At the HISS level, the (110) face of LiAlTe2 (I-42d, no. 122) (11.2 Å thick film) shows an IP of 6.53 eV.

At the DFT (PBEsol) level, the (0001) face of RbMo3Se3 (P63/m, no. 176) (8.9 Å thick film) shows an IP of 4.44 eV.

According to r2SCAN meta-GGA, the (11-20) face of NaLuSe2 (R-3m, no. 166) (4.0 Å thick film) has an IP of 5.85 eV.

At the DFT (PBEsol) level, the (100) face of Ga2AlP3 (C2, no. 5) (17.3 Å thick film) shows an IP of 5.42 eV.

At the r2SCAN meta-GGA level, a Se substitutional on Te (site 2 of 3) in a sheet of ordered MoS0.5Te1.5 (1 in every 18 substituted) (remark: doubtful) shows an IP of 5.40 eV.

According to HSE06 hybrid DFT, the (010) face of In2HfSiO7 (Cm, no. 8) (13.2 Å thick film) has an IP of 7.82 eV.

At the HSE06+D3 level, a 2D form of ordered ReS0.5SeTe0.5 (P-1, no. 2) (layer count 1) shows an IP of 5.57 eV.

At the HSE06 hybrid DFT level, the (10-10) surface of Ag3AuSe2 (R32) (8.4 Å film) shows an IP of 5.83 eV.

According to HSE06 hybrid DFT, the (110) face of TiGeO4 (C2/m, no. 12) (10.5 Å thick film) has an IP of 8.68 eV.

According to DFT-LDA, the (010) surface of Pb3Sn2SeTe4 (Imm2) (12.6 Å film) has an IP of 4.55 eV.

According to DFT (PBEsol), the (101) face of Cs2TeI4 (I4/mmm, no. 139) (6.4 Å thick film) has an IP of 5.00 eV.

At the r2SCAN meta-GGA level, the (11-20) face of GaAl2B2As5 (R3m, no. 160) (3.8 Å thick film) shows an IP of 5.63 eV.